According to CAM-B3LYP, Rb2Li2ZrTe4 in C222 has a calculated band gap of 5.01 eV.
According to TM, NaCu2VS4 in P-42m (-1.2% uniaxial strain along [110]) has a calculated band gap of 1.00 eV.
According to GFN1-xTB (tight binding), 87R-silicon carbide (-1.5% uniaxial strain parallel to [1-100]) has a calculated band gap of 2.14 eV. In experiments on unstrained SiC (6H), the band gap is 3.02 eV (at low temperature).
At the HSE06+D3 level, trigonal Pt<sub>2</sub>SnS<sub>3</sub>Se<sub>3</sub> in P3m1, No. 156 (-2.4% isotropic strain within the (0001) plane) shows a calculated band gap of 1.21 eV.
According to PBEsol+DMFT, CoNi4 in I4/m has a calculated band gap of 0.00 eV.
According to DFT-PBEsol, trigonal V<sub>2</sub>TiSrO<sub>8</sub> in P-3m1, No. 164 (+2.4% isotropic strain within the (11-20) plane) has a calculated band gap of 2.20 eV.
According to rSCAN, monoclinic PtTi<sub>3</sub>Si<sub>4</sub> in Pm, No. 6 (uniaxial ε_[001] = +1.5%, ε<sub>⊥</sub> = 0) has a calculated band gap of 0.00 eV.
According to DFT (r2SCAN), Fe5RhPt2 in I4/mmm (+1% biaxial strain in the (001) plane) has a calculated band gap of 0.00 eV.
At the DFT (LDA) level, C2N2Se in Pbca shows a calculated band gap of 3.28 eV.
At the hybrid DFT (HSE06) level, monoclinic InSiGe<sub>2</sub>C<sub>3</sub>N in Pm, No. 6 (with the lattice vectors of GaSiGe<sub>2</sub>C<sub>3</sub>N) shows a calculated band gap of 3.08 eV.
At the B3PW91 level, CdBe3S3Se in Pmm2 shows a calculated band gap of 3.99 eV.
At the HSE03 level, monoclinic Bi<sub>2</sub>Sc<sub>6</sub>SbS<sub>3</sub> in C2/m, No. 12 (with the lattice vectors of Sc<sub>6</sub>Bi<sub>2</sub>SbSe<sub>3</sub>) shows a calculated band gap of 0.00 eV.
At the HSE06+D3 level, CO2 in P42/mnm shows a calculated band gap of 8.32 eV.
According to v2-sregTM, monoclinic Al<sub>4</sub>Pt<sub>3</sub>Ni<sub>3</sub>Co<sub>2</sub> in Pm, No. 6 has a calculated band gap of 0.00 eV.
According to DFT-PBEsol, tetragonal LaBaTe<sub>2</sub>F in P4/nmm, No. 129 has a calculated band gap of 0.00 eV.
According to r2SCAN+SOC, orthorhombic AgIrLa in Imma, No. 74 (with the lattice vectors of LaIrCu) has a calculated band gap of 0.00 eV.
According to M06-SX, hexagonal Bi<sub>2</sub>Ge<sub>3</sub>O<sub>9</sub> in P6<sub>3</sub>/m, No. 176 ((0001)-plane biaxial strain: +1.5%, cell clamped out of plane) has a calculated band gap of 4.94 eV.
At the WC level, tetragonal SnSrAg<sub>2</sub>Se<sub>4</sub> in I-42m, No. 121 shows a calculated band gap of 0.00 eV.
According to HSE06+D3(BJ), monoclinic WTaS<sub>2</sub>Se<sub>2</sub> in Pm, No. 6 has a calculated band gap of 0.00 eV.
According to PBEsol+D3, monoclinic Ga<sub>2</sub>In<sub>2</sub>GeO<sub>8</sub> in C2/m, No. 12 (-1% isotropic strain within the (001) plane) has a calculated band gap of 1.52 eV.
At the rev-vdW-DF2 level, orthorhombic Zn<sub>2</sub>Sn<sub>3</sub>CdO<sub>6</sub> in Cmm2, No. 35 (remark: doubtful: so small a gap may close between the k-points) shows a calculated band gap of 0.08 eV.
At the HSE06+D3 level, C4H8N2O2Se in P-1 (at 1.5 GPa) shows a calculated band gap of 3.21 eV.
According to DFT (r2SCAN), trigonal CdPbS<sub>2</sub> in P3m1, No. 156 (with the lattice vectors of PbCdSe<sub>2</sub>) (remark: doubtful: a control may not isolate what it is meant to, or may not be quite as described) has a calculated band gap of 1.66 eV.
According to hybrid DFT (HSE06), Ba2Ga2O5 in Imma has a calculated band gap of 2.75 eV.